Task: estimate the r²SCAN+rVV10 result for the removal of one surface atom as SiF4(g) on H-passivated 4H-SiC(000-1), one H per surface C, after H→F exchange of 9.2 atoms per nm² (0.98 nm² surface cell) (remark: not checked against measurements; a rebuilt layer, which a real surface needn't reach; an upper bound; on the hexagonally stacked one of this polytype's two terraces; this coverage is unstable against its neighbours, or a lower structure was missed).
Answer: removal energy (at the easiest site found, with any ligands taken from the surface) 8.83 eV

Task: estimate the RPBE//r²SCAN+rVV10 result for the removal of one surface atom as InF3(g) on (111) surface of cubic bixbyite In2O3, initially clean, after substitution of 2 F for each of 5.1 O atoms per nm² (1.78 nm² surface cell) (remark: not checked against measurements; a rebuilt layer, which a real surface needn't reach; an upper bound).
Answer: removal energy (at the easiest site found, with any ligands taken from the surface) 2.48 eV

Task: estimate the CCSD(T)//ωB97X-D3(BJ) result for the gas-phase ion-pair formation e⁻ + Si(OH)2(OEt)2 → Si(OH)2(OEt)⁺ + OEt⁻ + e⁻ (remark: not checked against measurements).
Answer: thermochemical threshold energy at 0 K 10.10 eV

Q: What does LAK on r²SCAN geometries give for an O atom (bonded to 4 Zn at 1.87 to 2.12 Å) in non-crystalline Ga-Zn oxide of metal composition Ga:Zn = 1:5 (no defects, quench #6) (remark: such values missed their lab check; a learned potential made the glass)?
A: The quadrupole coupling C_Q of ¹⁷O is 2.44 MHz.

Task: estimate the rev-vdW-DF2 result for H* release from Mo((CH3)3CN)2(N(CH3)2)2* to form Mo((CH3)3CN)2(CH3NCH2)(N(CH3)2)* on Mo(110) bearing a coadsorbed Si layer of 14.3 atoms per nm² (surface cell area 1.75 nm²).
Answer: C-H distance in the transition state (breaking bond) 1.54 Å, magnitude of the transition state's imaginary frequency (rigid slab) 1322 cm-1, net Bader charge on the adsorbate in the transition state -0.91 e and zero-point correction to the forward barrier -0.21 eV

Task: estimate the LC-ωPBE-D3(BJ)/SMD//B3LYP-D4 result for the aqueous cleavage of the Ta-O bond of TaO(OH)2-OTaO(OH)2 (a cluster model of Ta2O5) by acid hydrolysis with H3O⁺ (2 further explicit waters, etchant at 1 mol/L, hydrolysis) (remark: this method missed its lab check; includes the metal's uptake of water; the metal may hold too few waters; forms with a further bridge, which can be much lower, were left out).
Answer: Gibbs energy of the reactant complex relative to the separated reactants (25 °C) -85.8 kJ/mol

Q: What does PBEsol ΔSCF on r²SCAN+rVV10 geometries give for an F atom (bonded to C, and to Zr of the surface; F-C 1.44 Å, F-surface Zr 2.56 Å; one of 2 alike) of intact adsorbed hexafluorobutadiene on clean m-ZrO2(-111) (coverage 0.75 × 10¹⁴ cm⁻²) (remark: its lab check passed, but had no case like this; at best metastable, as a reacted form is lower)?
A: The core-level F 1s binding energy (from the vacuum level of the adsorbate-free surface, calibrated to one measured line) is 691.73 eV.

Q: What does G0W0@ωB97X-D3(BJ)//ωB97X-D3(BJ) give for gaseous SiF3(StBu) (name: (tert-butanethiolato)trifluorosilane)?
A: The binding energy of occupied level 1 (counted from the highest, with levels of like energy grouped) is 10.0 eV, the binding energy of occupied level 2 (counted from the highest, with levels of like energy grouped) is 11.5 eV, the binding energy of occupied level 3 (counted from the highest, with levels of like energy grouped) is 12.3 eV, the binding energy of occupied level 4 (counted from the highest, with levels of like energy grouped) is 12.7 eV, the binding energy of occupied level 5 (counted from the highest, with levels of like energy grouped) is 13.0 eV and the binding energy of occupied level 6 (counted from the highest, with levels of like energy grouped) is 13.7 eV.

Q: What does LC-ωPBE-D3(BJ)/SMD//B3LYP-D4 give for the reaction of H3O⁺(aq) with the TiO2 model cluster Ti(OH)3-OTi(OH)3 that hydrolyzes the Ti–O bond (microsolvated by 6 additional H2O, c(etchant) = 1 mol/L, bond hydrolysis) (remark: this method missed its lab check; the change with temperature is unreliable; the metal has fewer neighbors than in many solids, so may react far more easily than its film; the metal may hold too few waters; ωB97M-V's barriers on metals are below measured ones; forms with a further bridge, which can be much lower, were left out)?
A: The log10 of the Eyring rate per bond in s⁻¹ (80 °C, 1 mol/L of etchant) is 6.4 and the log10 of the Eyring rate per bond in s⁻¹ (160 °C, 1 mol/L of etchant) is 7.6.

Q: What does ωB97X-D3(BJ) give for the O-transfer channel of the gas-phase Pt(CH3)2(CO)2 + N2O reaction leading to PtO(CH3)2(CO)2 + N2?
A: The Hirshfeld charge on the Pt in the first reactant is 0.27 e, the N-O distance (reacting bond in the second reactant) is 1.18 Å, the N-O Mayer bond order (reacting bond in the second reactant) is 1.74 and the Hirshfeld charge on the N at the reaction site in the second reactant is 0.22 e.

Task: estimate the harmonic transition-state theory on rev-vdW-DF2 result for the reaction SiH4* → SiH3* + H* on Si-terminated PtSi(011) (axes b < a < c) precovered with 17.7 Pt per nm² (1.58 nm² cell) (remark: this method missed its lab check on clean surfaces' barriers; the saddle has no imaginary mode on a rigid slab).
Answer: log10 of the reaction probability per collision from the gas (300 °C) -0.7

Q: What does HSE06-D3(BJ)//r²SCAN+rVV10 give for the etch step (*O)3Si(OSi(CH3)3) + HF(g) + NH3(g) → (*O)3SiF + NH3(g) + Si(CH3)3(OH)(g) (HF replacing OSi(CH3)3, with NH3 as the proton's relay) on amorphous SiO2 with 2.1 OSiMe3 and 2.1 OH per nm² (at the Si that starts bonded to O at 1.59, O at 1.61, O at 1.65 and O at 1.65 Å, whose 1.59 Å bond breaks, 1.45 nm² cell) (remark: r2SCAN+rVV10 missed its lab check on barriers; one patch of a glass that a learned potential made; one site of one small amorphous model; the saddle covers only part of the step)?
A: The activation barrier (from an intermediate) is 1.34 eV, the transition-state energy (relative to the separated reactants) is -0.43 eV, the reverse barrier (from an intermediate) is 0.80 eV and the overall barrier (largest rise from any state to a later one, desorption included) is 1.97 eV.

Q: What does r2SCAN give for Mn_{Si} in sinoite (Si2N2O) (overall spin moment 4 μB when the defect charge is -1, 5 μB when it is -2) (remark: from an extrapolated curve; such barriers missed their lab check, and real ones can be far lower)?
A: The classical capture barrier from the configuration-coordinate curves (hole capture at charge -2) is 1.61 eV.

Task: estimate the RPBE//rev-vdW-DF2 result for F* on C-precovered, Al/Rh-terminated RhAl(110) (7.9 C/nm²) (surface cell area 1.01 nm²) (remark: the same calculation in rev-vdW-DF2 missed its lab check on clean surfaces; the surface itself rearranges; the layer rearranges into a higher form than its reference, and a lower one may exist; an adsorbed state may be short-lived; the layer has a lower arrangement that the search missed; may include a further rebuilding of the surface; the layer is metastable).
Answer: adsorption energy (negative if bound) -5.54 eV and change in adsorption energy from the clean surface (positive if weaker) -1.24 eV

Task: estimate the r²SCAN+rVV10 result for zinc blende GaN with Li on 12.5% of the cation sites and Ta on 12.5% of the cation sites (stress-free, one quasi-random Ga36Li6Ta6N48 cell).
Answer: effective coordination number of Ga 3.8, mean bond length of Ga 1.942 Å, effective coordination number of Ta 3.9, mean bond length of Ta 1.938 Å, effective coordination number of Li 3.8 and mean bond length of Li 2.036 Å

Task: estimate the RPBE on rescaled rev-vdW-DF2 geometries result for upward diffusion of subsurface carbon at the Ni/Si-terminated (010) facet of NiSi (b < a < c, 1.7×10¹⁴ C atoms/cm², outward from the best site 2.15 to 4.3 Å down to the best site in the top 2.15 Å) (remark: not checked against measurements; metastable, as a structure with a displaced host atom lies lower; the saddle leads to a state with a displaced host atom; not the effective barrier, as the route passes a lower minimum that would trap the atom).
Answer: energy of the saddle point relative to the starting site (without zero-point energy) 0.32 eV